First-principles data

ωB97M-V//ωB97X-D3(BJ) gives gaseous Te(NEt2)(OH) (name: (diethylamido)(hydroxo)tellurium) a Te(5p) character of the attached electron's orbital at the anion's equilibrium geometry of 58 %, a N(2p) character of the attached electron's orbital at the anion's equilibrium geometry of 19 %, an O(2p) character of the attached electron's orbital at the anion's equilibrium geometry of 13 %, a H(1s) character of the attached electron's orbital at the anion's equilibrium geometry of 4 % and an rms radius of the anion orbital holding the extra electron after geometry relaxation of 2.0 angstrom.